* NaLiCoSnO4 (space group P2/m): r²SCAN (remark: doubtful: the cell and its end members may not have kept one structure) ΔH_mix relative to Na2CoSnO4 (P2/m) and Li2CoSnO4 (P2/m) 33.05 meV per atom